Calculated properties

monoclinic Ir-Au-Be compound Ir10Au22Be15 [P2/m], compare: mixture
functional: LDA against the same mixture relaxed again
energy in LDA above the mixture of its competing phases: 11 meV per atom

hexagonal cobalt manganese molybdenum nitride CoMn3MoN5 [P63mc], compare: mixture
functional: LDA against the same mixture relaxed again
energy in LDA above the mixture of its competing phases: -62 meV per atom